DFT results

According to r2SCAN molecular dynamics, one impact of a neutral 15 eV Ar atom on clean amorphous InGaZnO4 surface (normal incidence, impact parameters 0.86 Å to O (2.0 Å deep) and 1.02 Å to Zn (2.0 Å deep), slab at 0 K, depth measured from the topmost host atom, positive inward) (remark: one trajectory, not a mean; a learned potential made the glass) has a distance from the impinging particle to its closest neighbor after 64.7 fs of simulation time of 2.23 angstrom, a distance from the impinging particle to its closest neighbor after 82.7 fs of simulation time of 2.93 angstrom, a distance from the impinging particle to its closest neighbor after 100.7 fs of simulation time of 3.13 angstrom, a distance from the impinging particle to its closest neighbor after 118.7 fs of simulation time of 3.38 angstrom and a distance from the impinging particle to its closest neighbor after 136.7 fs of simulation time of 3.73 angstrom.

According to r2SCAN molecular dynamics, one impact of a neutral 50 eV Ar atom on clean MgO(100) (incidence angle 0°, b = 1.09 Å from the top O and b = 1.11 Å from the top Mg, T_slab = 0 K, depth below the uppermost host atom, negative above) (remark: one trajectory, not a mean) has a distance from the impinging particle to its closest neighbor after 0.8 fs of simulation time of 4.02 angstrom, a distance from the impinging particle to its closest neighbor after 5 fs of simulation time of 3.40 angstrom, a distance from the impinging particle to its closest neighbor after 9.2 fs of simulation time of 2.79 angstrom, a distance from the impinging particle to its closest neighbor after 13.4 fs of simulation time of 2.22 angstrom, a distance from the impinging particle to its closest neighbor after 17.8 fs of simulation time of 1.74 angstrom and a distance from the impinging particle to its closest neighbor after 21.9 fs of simulation time of 1.52 angstrom.